Simulation summary

Compound & Theory & Remark & Energy of the substitutional Sb above the most stable state of Sb there [eV] & Energy of the pair of substitutional Sb and a vacancy on Ir sites above the most stable state of Sb there [eV] & Energy of the Sb interstitial or interstitialcy above the most stable state of Sb there [eV] \\
\hline
Sb diffusion along the Σ5 (210)[001] symmetric tilt grain boundary in fcc Ir & RPBE & the same calculation in r2SCAN missed its lab check & 0.00 & 0.09 & 1.63 \\